Simulation summary

## NiSiP₂ in P3m1
DFT-PBEsol results
DOS near E_F (about ±0.2 eV): 0.358 states/eV per atom
⟨v_F⟩: 5.784 10⁵ m/s
Voigt–Reuss–Hill shear modulus: 47.57 GPa
polycrystalline Young's modulus (Hill): 125.4 GPa
C11: 165.3 GPa
C12: 77.87 GPa

## HfNbTe₄ in P3̄m1, neutral niobium vacancy, vs. pure elements, 24 atoms/cell
MACE-MPA-0 (machine-learned potential) results
remark: doubtful: it includes the strain energy of another functional's geometry
defect formation enthalpy ΔH_f: 2.2 eV

## SrMgAu2Ge2 in P-3m1, (11-20) surface, 4.4 Å film
DFT-HSE06 results
DOS near E_F (about ±0.2 eV): 0.276 states/eV per atom

## Ag2In5 in I4/mmm, Al substituting for In (site 2 of 3), 1 in 25
DFT-HSE06 results
DOS near E_F (about ±0.4 eV): 0.353 states/eV per atom

## TiNb₄WC₄ in P1̄, titanium-site magnesium, 1 in every 4 substituted
DFT-HSE06 results
remark: doubtful: the cell isn't fully relaxed
substitutional energy: 3.1 eV

## Sc₆Ru₅Sn in C2/m, scandium-site lanthanum (9-fold site), 1 in every 12 substituted
DFT-r2SCAN results
substitutional energy: 1.7 eV

## Cd5STe4 in Cm, (010) surface, 4.5 Å film
r2SCAN+D4 results
E_vac − E_CBM: 3.3 eV

## NaHfZr₂O₆ in Cm
SevenNet-0 (machine-learned potential) results
Voigt–Reuss–Hill shear modulus: 41.48 GPa
polycrystalline Young's modulus (Hill): 112.0 GPa
highest Gamma-point phonon wavenumber of the calculated cell: 484.7 cm-1
Poisson's ratio ν_H in the Hill approximation: 0.350
isotropic aggregate V_P: 5.477 km s⁻¹
aggregate shear-wave velocity V_S: 2.633 km s⁻¹

## In2S2Se in R-3m
r2SCAN+D3(BJ) results
orientationally averaged effective hole mass (harmonic average): 0.725 m0

## NaLiZnO₂ in P3m1, zinc-site copper, 1 in every 9 substituted
CAM-B3LYP results
remark: doubtful
calculated maximum gap around the Fermi energy: 6.064 eV

## SnPb₃O₈ in Pm
MACE-MPA-0 (machine-learned potential) results
Voigt–Reuss–Hill shear modulus: 39.01 GPa
polycrystalline Young's modulus (Hill): 103.8 GPa
highest Gamma-point phonon wavenumber of the calculated cell: 523.7 cm-1
energy relative to the composition-weighted average of PbO₂ and SnO₂ in their Pnma forms: 10.81 meV per atom
Poisson's ratio ν_H in the Hill approximation: 0.331
isotropic aggregate V_P: 4.166 km s⁻¹

## Sc6Sb5Se in C2/m, (010) surface, 18.3 Å film
SOGGA results
DOS near E_F (about ±0.2 eV): 0.398 states/eV per atom